According to r²SCAN, rhombohedral CoFe3W2 [R-3m] has a largest atomic moment of 2.53 μB, a magnetisation of 1.39 T, a size of the spin polarisation at Fermi level of 6 % and a lead of parallel spins over the best other order of 55 meV per magnetic atom.
According to r²SCAN, orthorhombic TiBN2 [Pmc21] has a largest atomic moment of 0.45 μB, a magnetisation of 0.00 T, a size of the spin polarisation at Fermi level of 0.00 % and a lead of parallel spins over the best other order of -16 meV per magnetic atom.
At the r²SCAN level, monoclinic RuPtCu2O5 [P2/m] shows a largest atomic moment of 0.39 μB, a magnetisation of 0.00 T, a size of the spin polarisation at Fermi level of 0.00 % and a lead of parallel spins over the best other order of -8 meV per magnetic atom.
At the r²SCAN level, Ti2V11Al3 [Pm-3m] shows a largest atomic moment of 1.92 μB, a magnetisation of 0.00 T and a lead of parallel spins over the best other order of -317 meV per magnetic atom.
According to r²SCAN, tetragonal Mn2Si [P4/nmm] has a largest atomic moment of 3.63 μB, a magnetisation of 0.00 T, a size of the spin polarisation at Fermi level of 0.00 % and a lead of parallel spins over the best other order of -16.4 meV per magnetic atom.
According to HSE06+D3, RuO3 [P21/c] has a largest atomic moment of 0.42 μB and a magnetisation of 0.00 T.
At the r2SCAN+U level, monoclinic Al2MnCaO6 [P21] (remark: the magnetic order is undecided) shows a largest atomic moment of 2.68 μB, a magnetisation of 0.00 T and a lead of parallel spins over the best other order of 0.0 meV per magnetic atom.
According to r2SCAN+rVV10, orthorhombic V2PtTe3 [Pmmn] has a largest atomic moment of 2.10 μB, a magnetisation of 0.00 T, a size of the spin polarisation at Fermi level of 0.00 % and a lead of parallel spins over the best other order of -8.4 meV per magnetic atom.
At the r²SCAN level, tetragonal InV2Ta [P42/mmc] shows a largest atomic moment of 1.74 μB, a magnetisation of 0.00 T, a size of the spin polarisation at Fermi level of 0.00 % and a lead of parallel spins over the best other order of -128 meV per magnetic atom.
According to GGA-PBEsol, kappa-AlFe3C (remark: the magnetic order is undecided) has a largest atomic moment of 0.90 μB, a magnetisation of 0.30 T, a size of the spin polarisation at Fermi level of 58 % and a lead of parallel spins over the best other order of -1 meV per magnetic atom.
According to r²SCAN, SrCoSc2S6 [C2/m] (remark: the magnetic order is undecided) has a largest atomic moment of 0.95 μB, a magnetisation of 0.03 T, a size of the spin polarisation at Fermi level of 100 % and a lead of parallel spins over the best other order of 0.0 meV per magnetic atom.
According to r2SCAN+U+rVV10, LaVF7 [P212121] (remark: the magnetic order is undecided) has a largest atomic moment of 0.77 μB, a magnetisation of 0.09 T and a lead of parallel spins over the best other order of 0.0 meV per magnetic atom.
At the r2SCAN+rVV10 level, rhombohedral Co3NiS4 [R3m] shows a largest atomic moment of 1.92 μB, a magnetisation of 0.00 T, a size of the spin polarisation at Fermi level of 0.00 % and a lead of parallel spins over the best other order of -110 meV per magnetic atom.
According to r²SCAN, SrLa2NiTe5 [P21/m] has a largest atomic moment of 0.76 μB, a magnetisation of 0.03 T, a size of the spin polarisation at Fermi level of 13 % and a lead of parallel spins over the best other order of 55 meV per magnetic atom.
At the r²SCAN level, MnAl3Ge [R-3m] shows a largest atomic moment of 2.04 μB, a magnetisation of 0.00 T, a size of the spin polarisation at Fermi level of 0.00 % and a lead of parallel spins over the best other order of -54 meV per magnetic atom.
At the r2SCAN+rVV10 level, monoclinic Nb2BiO7 [P2] (remark: the magnetic order is undecided) shows a largest atomic moment of 0.56 μB, a magnetisation of 0.00 T and a lead of parallel spins over the best other order of 0.0 meV per magnetic atom.
According to r²SCAN, monoclinic Pd11CoHf4 [C2/m] (remark: the magnetic order is undecided) has a largest atomic moment of 1.45 μB, a magnetisation of 0.04 T, a size of the spin polarisation at Fermi level of 43 % and a lead of parallel spins over the best other order of 0.0 meV per magnetic atom.
At the r²SCAN level, monoclinic Sc2CaSi2 [P2/c] (remark: the magnetic order is undecided) shows a largest atomic moment of 0.24 μB, a magnetisation of 0.07 T, a size of the spin polarisation at Fermi level of 35 % and a lead of parallel spins over the best other order of 0.0 meV per magnetic atom.
At the GGA-PBEsol level, Lu4FeCo3C4 [P-4m2] shows a largest atomic moment of 0.84 μB, a magnetisation of 0.00 T, a size of the spin polarisation at Fermi level of 0.00 % and a lead of parallel spins over the best other order of -7 meV per magnetic atom.
At the r2SCAN+U level, CaMg7V6O14 [R-3] shows a largest atomic moment of 2.20 μB, a magnetisation of 0.00 T and a lead of parallel spins over the best other order of -218 meV per magnetic atom.
At the r2SCAN+U level, monoclinic V5O12 [P21/c] (remark: the magnetic order is undecided) shows a largest atomic moment of 0.69 μB, a magnetisation of 0.05 T and a lead of parallel spins over the best other order of 0.0 meV per magnetic atom.
At the r²SCAN level, orthorhombic MoNiO3 [Cmcm] shows a largest atomic moment of 1.59 μB, a magnetisation of 0.00 T and a lead of parallel spins over the best other order of -80 meV per magnetic atom.
At the r²SCAN level, rhombohedral Y9C [R-3m] shows a largest atomic moment of 0.38 μB, a magnetisation of 0.00 T, a size of the spin polarisation at Fermi level of 0.00 % and a lead of parallel spins over the best other order of -37 meV per magnetic atom.
At the r²SCAN level, trigonal Zn2Fe2C [P-3m1] shows a largest atomic moment of 1.62 μB, a magnetisation of 0.66 T, a size of the spin polarisation at Fermi level of 14 % and a lead of parallel spins over the best other order of 21 meV per magnetic atom.